First-principles data

When the (010) surface of TiMoP2 in Imm2 (8.3 Å film) is calculated with SevenNet-l3i5 (machine-learned potential), the surface formation energy is 2.02 J/m².

When a two-dimensional crystal of BN in P-6m2 (3L) is calculated with rev-vdW-DF2, the cleavage energy Ecl is 0.38 J/m².

When the (001) facet of Ag in Fm-3m (d_slab = 10.4 Å) is calculated with PBE, the surface formation energy is 0.82 J/m². Measurements on Ag (Fm-3m) find a mean surface energy of 1.13 J/m² (solid-vapor interface).

When WHfS4 in Imma is calculated with PBEsol, the heat of formation is -1.04 eV/atom.

We ran PET-OMat-S (machine-learned potential) on the (10-10) surface of CdMn3Te4 in P-3m1 (7.3 Å film) (remark: not the ground state) and found that its surface formation energy is 0.25 J/m².

When a neutral Ti-on-W antisite in TiWCu in P3m1 (27-atom simulation cell, with respect to the elemental phases) is calculated with PBE, the E_f is -0.41 eV.

When Cl substituting for Se in antifluorite Li2Se in Fm-3m (1 in 16) is calculated with r2SCAN (remark: doubtful), the total spin magnetic moment of the cell is 0.081 μ_B and the highest spin magnetic moment among all atomic sites is 0.001 μ_B.

When a Tl-on-Cd substitution in CdAl2O4 in I41/amd (1/4 substitution) is calculated with PBE, the calculated widest band gap in the vicinity of the Fermi level is 1.691 eV and the calculated gap between the highest occupied and lowest unoccupied levels is 0.000 eV.

We ran PET-MAD-S 1.6+D3(BJ) (machine-learned potential) on the (11-20) facet of YAlN2 in R-3m (d_slab = 4.8 Å) and found that its surface formation energy is 2.62 J/m².

When the (11-20) facet of AsP in R3m (d_slab = 5.4 Å) is calculated with LDA (remark: doubtful: it includes the strain energy of another functional's geometry), the surface formation energy is 0.74 J/m².

When a neutral Hf vacancy (site 2 of 2) in HfTiO4 in Cm (calculated in a cell of 36 atoms) is calculated with PBE, the highest spin magnetic moment among all atomic sites is 0.573 μ_B.

When a slab model of the (110) surface of HgSe (t ≈ 9 Å, outermost Se atoms replaced with Te) is calculated with LAK, the EA is 4.08 eV.